[PBEsol+U] Fe2K6O5 (space group Cm), under uniaxial strain of +1.6% in the [001] direction, other dimensions fixed: maximum spin magnetic moment on a single atom = 3.587 μB
[GGA-PBEsol] Cu2FeZn (space group P4/mmm) (remark: doubtful): mean density of states in a window of roughly ±0.4 eV centred on EF = 0.544 states/eV per atom, spin polarization near EF = -38.24 %, shear modulus (VRH average) = 65.28 GPa, VRH Young's modulus = 171.6 GPa, Γ-point frequency of the computational cell's topmost phonon branch = 259.6 cm^-1, maximum spin magnetic moment on a single atom = 2.533 μB
[LDA] BaBi4CaMg4 (space group Cmmm): computed energy band gap = 0.00 eV
[AM05] AlGaK2Se4 (space group P1) (remark: doubtful: it includes the strain energy of another functional's geometry): energy difference ΔE with respect to the C2 arrangement having 100% dissimilar-atom pairs = -0.393 meV per atom
[BEEF-vdW] CoSbU (space group F-43m) (remark: doubtful; without LO-TO splitting): highest-frequency Γ mode without LO–TO splitting = 162 cm^-1
[LC-ωPBE] KNaSr2Cl6 (space group R3), -2.4% biaxial strain in the (10-10) plane: computed direct gap Eg,dir = 12.00 eV
[HSE] Pb3SSe2 (space group C2/m), C2/m configuration: computed energy band gap = 0.84 eV
[r²SCAN] In4Ga2P5As (space group P3m1), +4.5% uniaxial strain along [1-100], other dimensions held: computed energy band gap = 0.21 eV